Task: estimate the r2SCAN+rVV10 result for monoclinic C<sub>7</sub>H<sub>6</sub>N<sub>2</sub>S [P2<sub>1</sub>/m].
Answer: formation energy -0.1 eV per atom

Task: estimate the r2SCAN result for rhombohedral Rb<sub>2</sub>YZn<sub>3</sub>F<sub>12</sub> [R-3m].
Answer: mean Bader basin volume (Rb) 30.5 Å³, mean Bader basin volume (Y) 12.5 Å³, mean Bader basin volume (Zn) 7.8 Å³ and mean Bader basin volume (F) 15.7 Å³

Task: estimate the r2SCAN+rVV10 shifted to the HSE06 gap result for monoclinic Cs<sub>2</sub>SrZn<sub>2</sub>S<sub>4</sub> [C2/m].
Answer: refractive index at 589 nm (along c) 2.12, refractive index at 589 nm (along b) 2.17 and refractive index at 589 nm (perpendicular to the bc plane) 2.18

Task: estimate the r2SCAN+rVV10 result for PtH2Cl6 [C2/c].
Answer: electron density of states mass 14 m_e, effective density of conduction states at 300 K 1.3e+21 per cm³, distance to the next conduction band 0.00 eV, hole mass 12 m_e, hole density of states mass 15 m_e and effective density of valence states at 300 K 1.4e+21 per cm³

Task: estimate the r2SCAN result for CaCoB4 [Pbam].
Answer: permittivity at 633 nm (ε1) 12 and permittivity at 633 nm (ε2) 16

Task: estimate the r2SCAN result for monoclinic Mg<sub>3</sub>Au<sub>4</sub>Ga<sub>2</sub> [C2/m].
Answer: interband ε2 (0.5 eV) 75, interband ε2 (0.75 eV) 54, interband ε2 (1 eV) 46, interband ε2 (1.25 eV) 32, interband ε2 (1.5 eV) 26 and interband ε2 (2 eV) 18

Task: estimate the r2SCAN+U result for orthorhombic Ba<sub>4</sub>Mn<sub>2</sub>PtO<sub>10</sub> [Cmce].
Answer: calculated least direct gap slope with log volume -1.65 eV, log moment slope with log volume 0.37 and hydrostatic bulk modulus 105 GPa

Task: estimate the r2SCAN+SOC result for monoclinic Ag<sub>3</sub>SeF [P2<sub>1</sub>/c].
Answer: valence spin splitting 0.00 meV, valence spin splitting coefficient α 0.00 eV Å, conduction spin splitting 0.00 meV and conduction spin splitting coefficient α 0.00 eV Å

Q: What does r2SCAN+U+rVV10 give for orthorhombic Al<sub>2</sub>CrCl<sub>8</sub> [Pca2<sub>1</sub>]?
A: The mean Bader basin volume (Al) is 4.6 Å³, the mean Bader basin volume (Cr) is 11.8 Å³ and the mean Bader basin volume (Cl) is 32.3 Å³.

Task: estimate the HSE06 result for monoclinic TlSc(SeO<sub>4</sub>)<sub>2</sub> [C2/m].
Answer: calculated band gap 5.1 eV

Q: What does r2SCAN give for rhombohedral V<sub>4</sub>W [R-3m]?
A: The volume is 14 Å³ per atom.

Q: What does HSE06 give for Ra2InZrO6 [Fm-3m, cubic]?
A: The calculated band gap is 0.0 eV.

Task: estimate the r2SCAN+U result for monoclinic KMnGa<sub>2</sub>(PO<sub>4</sub>)<sub>3</sub>·2H<sub>2</sub>O [C2/c].
Answer: quadrupole coupling size (Mn) 27.2 MHz, highest NQR line (Mn) 8.04 MHz, field gradient Vzz (Ga) -1.86 ×10²¹ V/m², field gradient's asymmetry (Ga) 0.48, quadrupole coupling size (Ga) 7.68 MHz and highest NQR line (Ga) 3.99 MHz

Q: What does r2SCAN give for hexagonal Ba<sub>3</sub>AcIr<sub>2</sub>O<sub>9</sub> [P6<sub>3</sub>/mmc]?
A: The volume is 16 Å³ per atom.

Task: estimate the r2SCAN+U result for Tl2AgNpBr8 [P2/m].
Answer: mean Bader basin volume (Tl) 31.1 Å³, mean Bader basin volume (Ag) 19.6 Å³, mean Bader basin volume (Np) 19.8 Å³ and mean Bader basin volume (Br) 39.5 Å³

Q: What does r2SCAN+rVV10 give for tetragonal V<sub>2</sub>S [P4/nmm]?
A: The mean Bader basin volume (V) is 11.7 Å³ and the mean Bader basin volume (S) is 19.4 Å³.

Task: estimate the r2SCAN result for YbGa4Ge2 [I4cm].
Answer: calculated band gap with spin-orbit coupling 0.00 eV

Q: What does r2SCAN give for monoclinic ordered W<sub>0.5</sub>Mo<sub>0.5</sub>O<sub>3</sub> [P2<sub>1</sub>/c]?
A: The calculated least direct gap is 0.96 eV and the calculated band gap with spin-orbit coupling is 0.88 eV.

Q: What does r2SCAN give for Rb2Sr(TeO3)2 [R-3m]?
A: The distance to the next valence band is 0.17 eV.

Q: What does r2SCAN give for Heusler ScCu<sub>2</sub>Al?
A: The unscreened plasma energy of free electrons is 5.14 eV, the lowest plasmon is 14.61 eV, the plasmonic quality −ε1/ε2 at 633 nm is 0.37, the sunlight absorbed by an opaque piece is 45 %, the daylight through a 10 nm film is 39 % and the mean interband ε2 from 800 to 2500 nm is 21.

Q: What does r2SCAN give for HfCu3Zn [P21/m]?
A: The absorption of a small sphere in water (400 to 700 nm) is 19 μm²/μm³ and the absorption of a small sphere in water (700 to 1350 nm) is 4.2 μm²/μm³.

Task: estimate the r2SCAN result for tetragonal BaAuAl<sub>2</sub>Sn [I4mm].
Answer: field gradient Vzz (Ba) 5.39 ×10²¹ V/m², field gradient's asymmetry (Ba) 0.00, quadrupole coupling size (Ba) 30.7 MHz, highest NQR line (Ba) 15.4 MHz, field gradient Vzz (Al) 2.37 ×10²¹ V/m² and field gradient's asymmetry (Al) 0.12

Task: estimate the r2SCAN result for orthorhombic Sr<sub>3</sub>Au<sub>9</sub>Ge<sub>2</sub> [Pnnm].
Answer: volume 22 Å³ per atom

Q: What does r2SCAN give for monoclinic Cr<sub>5</sub>Te<sub>2</sub>Se<sub>6</sub> [C2/m]?
A: The site moments (Te) is -0.24 μB.

Q: What does r2SCAN give for monoclinic La<sub>2</sub>Fe<sub>17</sub>C<sub>2</sub> [C2/m]?
A: The mean Bader charge (La) is 1.48 e, the mean Bader charge (Fe) is -0.02 e and the mean Bader charge (C) is -1.32 e.

Task: estimate the r2SCAN result for monoclinic TiPd<sub>4</sub>Cu [C2/m].
Answer: elastic constant (C44) 97.4 GPa, elastic constant (C55) 58.4 GPa, elastic constant (C66) 88.0 GPa, elastic constant (C15) -6.3 GPa, elastic constant (C25) 14.4 GPa and elastic constant (C35) -16.6 GPa

Task: estimate the r2SCAN result for orthorhombic Ni<sub>5</sub>Pt<sub>6</sub>Zn [Immm].
Answer: nearest neighbours (Ni–Pt) 2.60 Å and nearest neighbours (Pt–Zn) 2.65 Å

Task: estimate the HSE06 result for orthorhombic Bi<sub>2</sub>OSF<sub>2</sub> [Pmc2<sub>1</sub>].
Answer: calculated band gap 3.4 eV

Q: What does r2SCAN give for tetragonal Ca<sub>5</sub>Pd<sub>2</sub>Au [I4/mcm]?
A: The plasma frequency is 2.75 eV, the rms Fermi velocity is 3.54 ×10⁵ m/s, the resistivity times mean free path is 25.3 ×10⁻¹⁶ Ω m², the lowest plasma frequency is 2.61 eV, the highest plasma frequency is 2.82 eV and the resistivity times mean free path along best axis is 24.9 ×10⁻¹⁶ Ω m².

Q: What does r2SCAN+rVV10 give for monoclinic Ba<sub>6</sub>S<sub>5</sub>F [C2/m]?
A: The reflectance (450 nm) is 12 %, the reflectance (550 nm) is 9 %, the reflectance (633 nm) is 7 % and the reflectance (650 nm) is 6 %.

Q: What does r2SCAN give for monoclinic Pd<sub>7</sub>Pt<sub>3</sub>Cu<sub>2</sub> [P2/m]?
A: The magnetisation is 0.11 T and the spin polarisation at Fermi level is -27 %.

Task: estimate the r2SCAN result for TaCo4Au [F-43m].
Answer: log moment slope with log volume 1.05 and hydrostatic bulk modulus 211 GPa